{"compound": "hydrogen-passivated Si(100)-2×1 surface with one H bonded to each dimer Si atom", "system": "reaction Si-H* + Ta(NtBu)(NEt2)3 → Si-Ta(NtBu)(NEt2)2* + HNEt2 (ligand exchange on a hydrogen-ended surface), simulation box cross-sectional area: 1.18 nm2", "method": "r2SCAN+rVV10", "new Ta-Si bond length in the product [angstrom]": 2.71}